{"formula": "cubic ScLaCrGa6", "sg": "F-43m, cubic", "xc": "PET-OMat-S (machine-learned potential)", "compression modulus [GPa]": 80}
{"formula": "AgGaSSe", "case": "sheet", "xc": "LDA", "remark": "doubtful", "workfunction [eV]": 5.5}